Computed values

InGaZnO4 quenched into the amorphous state at 3 K ps⁻¹, Zn atom (bonded to 5 O; to 4 O without the defect; 2.53 Å from the defect) at interstitial H (charge +1; as a hydroxyl; nearest metals Zn at 2.4 Å, Zn at 2.5 Å, In at 2.6 Å, In at 2.8 Å and Ga at 3.3 Å) by r2SCAN (remark: such values missed their lab check; a learned potential made the glass; the sign means little, as η is near 1) => electric quadrupole interaction constant C_Q(⁶⁷Zn) -5.0 MHz, asymmetry parameter of the nuclear quadrupole interaction 0.96
indium zinc oxide (amorphous, 1 In per 5 Zn), Zn atom (bonded to 5 O; 3.96 Å from the defect) at interstitial H (charge +1; as a hydroxyl; nearest metals Zn at 2.5 Å, Zn at 2.5 Å, Zn at 2.5 Å, Zn at 2.6 Å and Zn at 2.7 Å) by LAK on r²SCAN geometries (remark: such values missed their lab check; a learned potential made the glass) => electric quadrupole interaction constant C_Q(⁶⁷Zn) 17.7 MHz